Calculated properties

RbAgH2Br4(010) (I222), 12.1 Å film by DFT-HSE06 -> film thickness measured between the outermost atomic centers 11.04 Å, shortest nearest-neighbor distance 1.509 Å